With rev-vdW-DF2, we obtain for subsurface interstitial O under the Co/Si-terminated CoSi(100) surface (the most weakly bound atom of an adsorbed layer of 5.1 O atoms/nm² (4 per cell), with the others left on the surface, most stable site up to 2.15 Å deep) a signed vertical distance of O above the clean slab's top atoms of -0.47 Å, a closest oxygen–silicon contact distance of 1.77 Å, a closest oxygen–cobalt contact distance of 1.91 Å, a distance d_O–O to the nearest neighbouring O of the overlayer of 2.30 Å and a net Bader charge of O of -1.46 e.
With rev-vdW-DF2, we obtain for subsurface O interstitial in Pd(111) (the most weakly bound atom of an adsorbed layer of 15.1 O atoms/nm² (9 per cell), with the others left on the surface, most stable site 2.15 to 4.3 Å deep) (remark: metastable, as a structure with a displaced host atom lies over 1 eV lower) a signed vertical distance of O above the clean slab's top atoms of -3.76 Å, a closest oxygen–palladium contact distance of 1.94 Å, a distance d_O–O to the nearest neighbouring O of the overlayer of 5.38 Å and a net Bader charge of O of -0.71 e.